Simulation summary

Calculations on perovskite NbCaO3 (120) with r²SCAN yield a surface energy γ of 1.46 J/m².
Calculations on cadmium orthoborate (10-14) in R-3c with r²SCAN yield a surface energy γ of 0.62 J/m².
With r²SCAN, we obtain for the (30-32) surface of In2WO6 in P321 a surface energy γ of 1.11 J/m².
Calculations on RuPdSbTe3 (110) in Pm with r2SCAN+rVV10 yield a surface energy γ of 0.69 J/m².
With r²SCAN, we obtain for GaNdN2 (110) in I-42d a surface energy γ of 1.15 J/m².
With r²SCAN, we obtain for Cu2Mg2Sr2BaP4 (11-23) in P-3 a surface energy γ of 0.71 J/m².
Calculations on the (001) surface of BaSc7As4S4 in Pmmm with r²SCAN yield a surface energy γ of 0.46 J/m².
Calculations on the (031) surface of BaHfW2O6 in Amm2 with r²SCAN (remark: may be polar) yield a surface energy γ of 1.58 J/m².
With r²SCAN, we obtain for Al4AgBaSi2 (0001) in R-3m a surface energy γ of 0.88 J/m².
With r²SCAN, we obtain for niobium phosphide (20-21) in P-6m2 a surface energy γ of 2.30 J/m².
With r²SCAN, we obtain for SnLi3 (110) in Fm-3m a surface energy γ of 0.69 J/m².
Calculations on Ni7Sc3B2 (20-21) in P63/mmc (nonmagnetic calculation) with r²SCAN yield a surface energy γ of 2.26 J/m².
With r²SCAN, we obtain for Be2CoFe (110) in I4/mmm a surface energy γ of 2.55 J/m².
Calculations on LaB2C (001) in Pbam with r²SCAN yield a surface energy γ of 1.65 J/m².
With r²SCAN, we obtain for Ga24Pt9La4 (20-1) in C2/m a surface energy γ of 1.18 J/m².
Calculations on half-Heusler titanium cobalt antimonide (111) in F-43m (nonmagnetic calculation) with r²SCAN (remark: may be polar) yield a surface energy γ of 1.97 J/m².